Calculated properties

When the (110) orthorhombic Mo$_4$NbW$_2$ surface (Fmmm) (6.4 Å thick layer) is calculated with HSE06, the work function is 4.08 eV. We ran HSE03 on the (001) monoclinic Co$_7$Nb$_2$ surface (C2/m) (11.7 Å thick layer) (remark: doubtful: the cells may be in different spin or electronic states, so their differences needn't come from the stated change) and found that its work function is 4.60 eV. We ran PBEsol on the (110) tetragonal CuPt$_4$ surface (I4/m) (12.9 Å thick layer) and found that its work function is 5.43 eV. When a (100) film of CoSn2 (about 13 Å thick, with Ge for the outermost Sn) is calculated with LDA, the work function is 4.56 eV. When the (010) monoclinic Hf$_2$Se$_3$ surface (P2$_1$/m) (11.0 Å thick layer) is calculated with PBEsol, the work function is 4.46 eV. We ran WC on the (110) tetragonal RhW surface (P4/mmm) (5.8 Å thick layer) and found that its work function is 4.43 eV. When the (110) orthorhombic MoNb$_2$W$_2$ surface (Fmm2) (9.1 Å thick layer) is calculated with AM05, the work function is 3.58 eV. When the (110) orthorhombic BCoNi$_2$ surface (Cmcm) (10.3 Å thick layer) is calculated with r²SCAN (remark: doubtful), the work function is 4.71 eV. When the (0001) hexagonal AgPd$_3$ surface (P6$_3$/mmc) (9.1 Å thick layer) is calculated with r2SCAN+rVV10, the work function is 5.10 eV. We ran PBEsol on the (11-20) trigonal BaGeIrO$_6$ surface (P312) (7.7 Å thick layer) (remark: not the ground state) and found that its work function is 5.87 eV. When a (010)-oriented film of Ni$_2$P$_3$V$_4$ (~10 Å slab cut parallel to {10-10} of the hexagonal parent structure, with W occupying the outermost V sites) is calculated with PBEsol, the work function is 4.43 eV. We ran r²SCAN on the (10-11) surface of Ba4Zn2In (R-3m) (9.8 Å film) and found that its work function is 2.15 eV. We ran HSE12s on the (001) orthorhombic FeLaSi$_2$ surface (Cmcm) (10.0 Å thick layer) (remark: doubtful) and found that its work function is 3.61 eV. We ran r²SCAN on the (100) surface of BaAuAl2Ge (I4mm) (11.1 Å film) and found that its work function is 3.38 eV. We ran SOGGA on the (0001) rhombohedral NOZr$_3$ surface (R-3) (20.8 Å thick layer) and found that its work function is 4.06 eV. We ran r²SCAN on the (10-10) trigonal C$_3$HfNb$_2$ surface (P-3m1) (11.0 Å thick layer) and found that its work function is 4.22 eV. When the (11-20) surface of La4Te3S (R-3m) (10.9 Å film) is calculated with HSE06, the work function is 2.59 eV. When the (110) tetragonal InMnTi$_2$ surface (P4/mmm) (6.4 Å thick layer) is calculated with r²SCAN, the work function is 4.58 eV. When the (010) orthorhombic GaIn$_2$Mg$_3$ surface (Cmmm) (13.6 Å thick layer) is calculated with r²SCAN, the work function is 3.90 eV. We ran HSE06 on the (110) orthorhombic Sn$_4$Sr surface (Cmcm) (13.7 Å thick layer) and found that its work function is 3.43 eV. When the (110) cubic AuInSb surface (F-43m) (4.7 Å thick layer) is calculated with r2SCAN+SOC, the work function is 4.55 eV. We ran HSE06 on the (001) surface of Ir5Rh4 (I4/mmm) (3.8 Å film) and found that its work function is 5.41 eV. We ran HSE06 on the (101) surface of Ca5Mg4Y (P4/mmm) (7.6 Å film) (remark: doubtful: the cells may differ in a second way, such as a distortion that only some of them made, so their differences needn't come from the stated change) and found that its work function is 2.87 eV. We ran r²SCAN on the (001) orthorhombic AgIrMoW surface (Pmma) (9.8 Å thick layer) and found that its work function is 4.21 eV. We ran HSE06 on the (100) tetragonal As$_2$CuPd$_7$ surface (I4/mmm) (4.0 Å thick layer) (remark: doubtful) and found that its work function is 4.64 eV. We ran r2SCAN+SOC on the (101) tetragonal Ru$_2$Ta surface (I4$_1$/amd) (7.6 Å thick layer) and found that its work function is 4.36 eV. In experiments on B6Y (Pm-3m), the work function is 2.22 eV (Richardson work function, thermionic emission). When the (110) cubic B$_6$Y surface (Pm-3m) (8.6 Å thick layer) is calculated with HISS, the work function is 5.37 eV. We ran HSE06 on the (10-10) hexagonal Ag$_2$AlBa surface (P6$_3$/mmc) (11.9 Å thick layer) and found that its work function is 2.77 eV. When the (010) orthorhombic Al$_5$CoCu$_2$Rh$_2$ surface (Amm2) (8.3 Å thick layer) is calculated with r²SCAN (remark: doubtful), the work function is 4.78 eV. We ran vdW-DF-cx on the (110) tetragonal CrIr$_2$Zn surface (P4/mmm) (9.6 Å thick layer) and found that its work function is 4.74 eV. We ran HSE06 on the (001) tetragonal ordered Zr$_{0.5}$Ti$_{0.5}$N surface (I4$_1$/amd) (10.9 Å thick layer) and found that its work function is 2.18 eV. We ran HSE06 on a (001)-oriented film of NbPt$_3$Rh (approximately 8 Å in thickness, {110}-oriented in the parent tetragonal frame, vanadium in place of the outermost niobium) and found that its work function is 5.07 eV.